Simulation summary

formula & symmetry & case & functional & remark & result \\
\hline
tetragonal CoNi₅Ti & I4mm & - & OFR2 & - & DOS within ~0.2 eV of EF 1.360 states/eV per atom; spin polarization P close to the Fermi level -54.02 %; maximum spin magnetic moment on a single atom 1.776 Bohr magnetons \\
hexagonal BaCo₂Si & P6₃/mmc & - & DFT-PBEsol & - & bulk modulus B 60 GPa \\
triclinic C₁₀H₁₂P₂O₄ & P-1 & - & HSE06+D3 & doubtful & hole conductivity effective mass (directional harmonic mean) 2.447 m_e \\
tetragonal HgSnN₂ & I-42d & - & DFT-PBEsol & - & ΔEf 0.42 eV per atom \\
La2ScInO6 & P21/c & at 6 GPa & evGW0@r2SCAN & - & calculated min. direct gap 6.251 eV \\
monoclinic Cs₂Hg₂Br₂I₃Cl & Pm & +1.6% [001] uniaxial strain & GW (G0W0@HSE06) & doubtful: the cell may not be fully relaxed & calculated band-gap energy 4.31 eV \\
Ta3MoCo2Cu2 & P4mm & - & DFT-PBEsol & - & V/N 14.0 A^3/atom \\
tetragonal V₂CrFe₉ & P4/mmm & - & DFT-PBEsol & doubtful: it relaxed to a cell whose proportions differ from the given one's by over 8% & C13 191.3 GPa; C33 337.9 GPa; C44 177.4 GPa; maximum spin magnetic moment on a single atom 1.168 Bohr magnetons; polycrystalline Poisson's ratio ν (Hill average) 0.280; longitudinal acoustic velocity (polycrystalline average) 6.949 km/s \\
Be4Mg2SeTe5 & Cm & - & PET-MAD-S 1.6 (machine-learned potential) & - & V/N 25.0 A^3/atom \\
Ti2InN & P63/mmc & +0.8% biaxial strain in the (10-10) plane & DFT-r2SCAN & - & DOS within ~0.2 eV of EF 0.532 states/eV per atom; strain energy 1.596 meV per atom; mean biaxial stress (tension positive) 2.442 GPa \\
tetragonal FrK₂NbO₄ & I-42m & [110], [001] shear strain component = +3% & DFT-PBEsol & - & hole conductivity effective mass (directional harmonic mean) 2.675 m_e; strain energy 0.683 meV per atom; shear stress σs 0.363 GPa \\
tetragonal Zr₂CrAg & P4/mmm & - & N12 & - & V/N 18.3 A^3/atom \\
rhombohedral Co₄Al₃Si & R3 & [1-100], [0001] shear strain component = +1.8% & DFT (LDA) & - & DOS within ~0.2 eV of EF 0.823 states/eV per atom \\
cubic Ca₆AlSnO₂ & Fm-3m & (001) biaxial strain, ε = +3% & SCAN & - & DOS within ~0.2 eV of EF 0.384 states/eV per atom \\
HfAuCu4 & F-43m & - & PET-MAD-S 1.6 (machine-learned potential) & - & bulk modulus B 149 GPa \\
monoclinic Zr₄Fe₂Pt₂SbAs₃ & C2 & (100) in-plane biaxial strain of -4.5%, no out-of-plane cell relaxation & DFT-PBEsol & - & calculated min. direct gap 1.582 eV \\